We ran HSEsol on GdYAl2O6 [R32, rhombohedral] and found that its net spin moment is 0.70 Bohr magnetons per atom.

When a neutral Si vacancy (VSi) (site 1 of 3) in SnSi5Ge6 [Pmm2, orthorhombic] (24-atom cell) is calculated with DFT (PBEsol), the calculated HOMO-LUMO gap is 0.000 eV.

When a sheet of HfZrTaSe6 is calculated with DFT (PBEsol), the vacuum work function is 5.01 eV.

When Hf2ZrS6 [C2/m, monoclinic] is calculated with DFT (PBE), the calculated lowest direct band-gap energy E_dir is 0.883 eV.

When RuRhAl2 [Pm, monoclinic] is calculated with DFT (PBEsol) (remark: doubtful), the electronic density of states near the Fermi level (within about 0.4 eV) is 0.363 states/eV per atom.

When a neutral O vacancy (VO) in CuBiOTe [P4/nmm, tetragonal] (32-atom cell) is calculated with r2SCAN meta-GGA, the electronic density of states near the Fermi level (within about 0.4 eV) is 0.103 states/eV per atom.

Measurements on TiO2 (rutile, P42/mnm) find an electron affinity of 4 eV (single crystal, derived from Au barrier height, assuming effective mass 9 m0, Au Schottky barrier). When the (101) surface of rutile TiO2 [P42/mnm] (7.4 Å film) is calculated with DFT (PBEsol), the electron affinity (EA) is 4.57 eV.

When Mg4TeSSe2 [I-42m] is calculated with DFT (PBEsol), the density is 3.216 g/cm³, the avg. NN distance r_NN is 2.527 angstrom, the a is 6.004 angstrom, the unit cell dimension c is 11.88 angstrom, the mean S–neighbor distance (4 nearest neighbors) is 2.459 angstrom and the mean Te–neighbor distance (4 nearest neighbors) is 2.757 angstrom.

When Li6Sb2Se5S [P1] is calculated with DFT (PBE), the m_h* (harmonic average over directions) is 1.123 m0 and the mixing energy relative to Li3SbS3 and Li3SbSe3 in the R-3 structure is 2.032 meV per atom.

We ran DFT (PBEsol) on the (010) facet of Ca3MnO4 [C2/m, monoclinic] (6.6 Å film) (remark: doubtful) and found that its maximum site-projected spin moment is 3.738 μ_B.

We ran PBE+D3(BJ) on a neutral Ti vacancy (VTi) in TiPt2Se6 [P-3m1, trigonal] (36-atom cell) and found that its average nearest-neighbor outward relaxation at the defect site is -0.017 angstrom and its displacement d_max of the most displaced host atom is 0.143 angstrom.

We ran PBE+D3(BJ) on S incorporated on the Te sublattice (STe) in Sb3TeSe2 [P-3m1, trigonal] (1 in 8) and found that its substitution energy E_sub is -0.18 eV.

When the (110) facet of ZrCoBi [F-43m, cubic] (6.5 Å film) is calculated with DFT (PBEsol), the vacuum work function is 4.04 eV.

When the (110) surface of HfSiO4 [I41/amd] (4.7 Å film) is calculated with SevenNet-0+D3(BJ) (machine-learned potential), the specific surface energy is 1.55 J/m².

When KCrSbAsS7 [P1, triclinic] is calculated with r2SCAN meta-GGA (remark: doubtful: it includes the strain energy of another functional's geometry), the heat of formation is -0.50 eV/atom.

We ran DFT (PBE) on the (100) facet of lithium iron arsenide [P4/nmm, tetragonal] (3.8 Å film) and found that its specific surface energy is 1.00 J/m².

We ran PET-OMAD-S (machine-learned potential) on Cd incorporated on the In sublattice (CdIn) (site 1 of 2) in In2Al2AsSb3 [R3m, rhombohedral] (1 in 8) and found that its substitution energy E_sub is 0.38 eV.

We ran optB88-vdW on La6In8GaGe [I4/m, tetragonal] and found that its heat of formation is -0.59 eV/atom.

We ran r2SCAN+D4 on a neutral In vacancy (site 1 of 4) in In4AlSb5 [Cm] (30-atom cell) (remark: doubtful: the moment doesn't fit the electron count, so bands are partly filled on this k-mesh) and found that its total magnetization of the cell is 0.731 μ_B and its maximum site-projected spin moment is 0.055 μ_B.

We ran SCAN on a sheet of ordered Sb2Se1.5Te1.5 [C2/m, monoclinic] (1 layer) (remark: doubtful: it includes the strain energy of another functional's geometry) and found that its heat of formation is -0.14 eV/atom.

When the (11-20) facet of CoPd [P-6m2, hexagonal] (7.9 Å film) is calculated with DFT (PBEsol), the net spin moment is 1.13 Bohr magnetons per atom.

When the (0001) facet of bismuth-I (11.6 Å film) is calculated with DFT-LDA, the electronic density of states near the Fermi level (within about 0.2 eV) is 0.131 states/eV per atom.

When a (110) film of silicon dioxide (about 11 Å thick, with S for the outermost O) is calculated with DFT (PBEsol), the avg. NN distance r_NN is 1.656 angstrom, the out-of-plane distance between the outermost atoms is 11.23 angstrom and the nearest-neighbor distance between a substituted site and the rest of the film is 1.937 angstrom.

When ordered SnSe1.75S0.25 [P1, triclinic] is calculated with PET-MAD-S 1.6 (machine-learned potential), the V/N is 31.2 Å³ per atom.

We ran DFT (PBE) on the (100) facet of lutetium nickel borocarbide [I4/mmm, tetragonal] (8.7 Å film) and found that its electronic density of states near the Fermi level (within about 0.2 eV) is 0.571 states/eV per atom.

When As incorporated on the Te sublattice (AsTe) in manganese ditelluride [Pa-3, cubic] (1 in 16) is calculated with DFT (PBEsol) (remark: not the ground state), the electronic density of states near the Fermi level (within about 0.4 eV) is 0.934 states/eV per atom, the near-E_F spin polarization is -35.75 %, the total magnetization of the cell is 20.43 μ_B and the maximum site-projected spin moment is 2.970 μ_B.

When the (001) surface of Ca3NAs [Pnma] (13.3 Å film) is calculated with PBEsol+D3, the ionization energy is 1.21 eV.

When Ti3Co2PdGe3 [Amm2, orthorhombic] is calculated with DFT (PBEsol), the density is 7.755 g/cm³, the avg. NN distance r_NN is 2.444 angstrom, the a is 3.723 angstrom, the lattice parameter b is 10.57 angstrom, the unit cell dimension c is 6.373 angstrom and the mean Pd–neighbor distance (4 nearest neighbors) is 2.487 angstrom.

As measured, Mn (bcc) has a work function of 4.1 eV. We ran DFT (PBEsol) on the (0001) facet of hcp manganese metal (4.0 Å film) (remark: doubtful) and found that its vacuum work function is 5.01 eV.

We ran r2SCAN meta-GGA on the (111) facet of vacancy-ordered double perovskite potassium bromoplatinate (5.8 Å film) and found that its specific surface energy is 0.08 J/m².

When a (100) film of GaAl2As3 (about 10 Å thick ({110} on the underlying cubic axes), with Sb for the outermost As) is calculated with DFT (PBE), the electron affinity (EA) is 4.27 eV.

When the (11-20) facet of NbSiC2 [R3m, rhombohedral] (4.8 Å film) is calculated with r2SCAN+rVV10, the electronic density of states near the Fermi level (within about 0.2 eV) is 0.237 states/eV per atom.